DFT results

formula & symmetry & functional & refractive index along the b axis at 589 nm & refractive index for 589 nm light polarised at an angle of 28° to the a-axis & n(589 nm) at 27° from c \\
\hline
CrOF & P21/c & r2SCAN+U shifted to the HSE06 gap & 1.98 & 1.99 & 2.02 \\